{"formula": "α-quartz SiO2", "sg": "P3221", "case": "P on Si's site next to Sn on Si's site, net spin 1 μB at charge 0 and 0 μB at charge -1, in a metastable form at charge 0", "xc": "HISS", "remark": "one vibration describes it poorly; such barriers missed their lab check, and real ones can be far lower", "height of the crossing point above the initial-state minimum in the configuration coordinate diagram, electron capture at q = 0 [eV]": 0.53, "ΔEb for e⁻ capture (Marcus), initial charge state 0 [eV]": 0.21, "Marcus activation energy for hole capture by the defect in charge state -1 [eV]": 2.16}
{"formula": "pristine (001) facet of monoclinic-phase HfO₂", "case": "ordered monolayer of the carboxylic acid C13H10O2 (R-COOH → RCOO* + H*, R = biphenyl-4-yl, H* on a surface anion), 2.53 molecules per square nanometre, with 2 in the computational cell", "xc": "rev-vdW-DF2", "remark": "this kind of calculation missed its lab check; includes a rearrangement of the surface", "film thickness from the topmost atom of the uncoated substrate to the topmost atom of the monolayer, ignoring hydrogen [angstrom]": 7.6}
{"formula": "clean Co(0001)", "case": "ordered monolayer of the alkyne C8H6 (R-C≡CH → RCC* + ½ H2, R = phenyl), 4.76 molecules per square nanometre, with 2 in the computational cell", "xc": "BEEF-vdW on rev-vdW-DF2 geometries", "remark": "this kind of calculation missed its lab check; such changes were mostly too negative", "work function shift relative to the uncoated surface [eV]": -1.16}
{"formula": "Si(111), with one Cl on each top Si atom", "case": "C atom (in CF2; bonded to 2 F, and to Cl and Si of the surface) of reacted CF2 (turned into CClF2 (with Cl from the slab, on Si)), coverage 0.87 per nm²", "xc": "HSE06 ΔSCF on r2SCAN+rVV10 geometries", "remark": "other products may be lower", "binding energy Eb of the carbon 1s level with respect to the vacuum level of the surface without adsorbates (calibrated to one measured line) [eV]": 295.10}
{"formula": "InP", "case": "native In interstitial, M_tot = 0 μ_B at q = +3, M_tot = 1 μ_B at q = +2", "xc": "DFT (r2SCAN)", "remark": "such values missed their lab check", "full width at half maximum of the emission band at 0 K for electron capture at charge +3 [eV]": 0.15}
{"formula": "monoclinic Ga₂O₃", "case": "substitutional Ca impurity at the Ga site, at the Ga site with 6 O neighbors (average distance 2.00 Å), spin moment 2 μB in the +1 charge state and 1 μB in the 0 charge state, with the 0 charge state in a metastable structure", "xc": "DD-r2SCAN", "remark": "the host also self-traps holes; such values missed their lab check", "E_abs for hole photoemission to the valence band from q = +1 (vertical) [eV]": 2.66}
{"formula": "aqueous reaction of HF₂⁻ and NH₄⁺ with Si(NH₂)₂F-NHSiH₃ (a model cluster for Si3N4) that breaks the Si–N bond", "case": "3 more waters included explicitly, 1 mol dm⁻³ etchant with its components already associated, proceeds associatively", "xc": "LC-ωPBE-D3(BJ)/SMD//B3LYP-D4", "remark": "this method missed its lab check; in ωB97M-V/SMD it lies below a neighboring minimum, so is no barrier from that side", "ΔG‡(TS1) vs. separated reactants (Si–F formation, 25 °C) [kJ mol⁻¹]": 21.9}
{"formula": "amorphous indium zinc oxide with an atomic In:Zn ratio of 5:1", "case": "O atom (neighbours Zn at 1.89 Å (which has 4 O), In at 2.06 Å (5 O), In at 2.16 Å (4 O), In at 2.45 Å (6 O); 2.31 Å from the defect) at an O vacancy holding one H (charge +1; as H on metal; the missing O was bonded to 3 In; nearest metals In at 2.1 Å, In at 2.3 Å, In at 2.4 Å, Zn at 3.1 Å and In at 3.8 Å)", "xc": "LAK ΔSCF on r2SCAN geometries", "remark": "not checked against measurements; a learned potential made the glass; without the cell's charged background, about 0.2 eV higher per unit of positive charge", "O 1s chemical shift in binding energy, referenced to the average of all O sites in the defect-free film [eV]": 0.68}
{"formula": "HfB₂", "sg": "No. 191", "case": "Rhᵢ diffusion", "xc": "DFT (r2SCAN)", "net Bader charge of the Rh atom in the transition state [e]": -0.77, "magnetic moment of Rh at the transition state [Bohr magnetons]": 0, "saddle-point relaxation volume [Å³]": 25.9, "nearest rhodium-boron distance at the transition state [angstrom]": 2.05, "nearest rhodium-hafnium distance at the transition state [angstrom]": 2.12}
{"formula": "dissociation of adsorbed Co(CH₂CHCH₂)(CO)₃ into adsorbed Co(CO)₃ and CH₂CHCH₂ on the Co/Si-terminated CoSi(100) surface bearing 5.1 I atoms per nm²", "case": "1.56 nm² surface supercell", "xc": "optB88-vdW//rev-vdW-DF2", "remark": "the same calculation in rev-vdW-DF2 missed its lab check on clean surfaces' barriers; any barrier to entering the layer is left out", "Ea,app (from the gas-phase reactant) [eV]": 0.20}
{"formula": "Sn–O bond-breaking step in the wet etching of SnO₂ (modeled by the Sn(OH)₃-OSn(OH)₃ cluster) by CH3COOH(aq)", "case": "pathway with the entering group first bound to the metal, at 1 M etchant with 3 more explicit waters", "xc": "LC-ωPBE-D3(BJ)/SMD//B3LYP-D4", "remark": "this method missed its lab check; the change with temperature is unreliable; the metal has fewer neighbors than in many solids, so may react far more easily than its film; the metal may hold too few waters; ωB97M-V's barriers on metals are below measured ones; forms with a further bridge, which can be much lower, were left out", "log10 of the Eyring rate constant per bond (s⁻¹) at 80 °C and 1 M etchant": 6.0}
{"formula": "HfO₂:Al (12.5 cat%) in the monoclinic P21/c phase with compensating V_O on 3.12% of sites", "case": "-2% biaxial strain relative to the polar phase's (111) plane, lowest-energy orientation for this phase, one Hf₂₈Al₄O₆₂ SQS cell", "xc": "HSE06 on r2SCAN+rVV10 geometries", "remark": "not checked against measurements; a more distorted form of the stress-free polar phase is lower", "highest occupied energy level vs. that of the ferroelectric Pca2_1 film, aligned on the anions [eV]": 0.01, "conduction-band-minimum shift from the polar Pca21 film's value, anion-aligned [eV]": -0.02}
{"formula": "GaAl₃P₄", "sg": "No. 215", "case": "Ru interstitial, chemically ordered alloy, elemental reservoirs (Δμi = 0 for all species)", "xc": "r2SCAN with HSE06 band edges", "remark": "a lower state may be missing; not checked against measurements", "formation energy (EF = Eg/2) [eV]": 2.33, "lowest-formation-energy charge state at midgap [e]": 1}
{"formula": "SiI₃CH₃ adsorbed on the TiSi₂ (131) facet terminated by silicon and titanium (C54 structure, a axis shortest, c axis longest)", "xc": "rev-vdW-DF2", "remark": "an adsorbate has partly split; some starts fell apart, so it may be short-lived", "nearest surface Ti distance from adsorbate Si [angstrom]": 2.67, "nearest surface Ti distance from adsorbate I [angstrom]": 2.77, "nearest surface Si distance from adsorbate I [angstrom]": 2.87, "intra-adsorbate C–H bond length [angstrom]": 1.10, "intra-adsorbate C–Si bond length [angstrom]": 1.91, "maximum Si–I bond distance in the adsorbate [angstrom]": 3.08}
{"formula": "CHCN on the mixed aluminum/ruthenium-terminated RuAl (110) surface", "xc": "rev-vdW-DF2", "remark": "this method missed its lab check", "formation energy referenced to gas-phase CH₄, NH₃ and H₂ [eV]": 3.19}
{"formula": "SiH₃CH₃_ad → CH₃_ad + SiH₃_ad on I-precovered NbSi₂(101̄2) (Si-term., 5.2 I_ad/nm²)", "case": "1.53 nm² surface supercell", "xc": "optB88-vdW//rev-vdW-DF2", "remark": "the same calculation in rev-vdW-DF2 missed its lab check on clean surfaces' barriers; the surface itself rearranges; an adsorbed state may be short-lived; the layer rearranges into a higher form than its reference, and a lower one may exist; a lower path, on which other bonds change too, may exist", "reaction barrier measured from the adsorbed reactant [eV]": 2.18}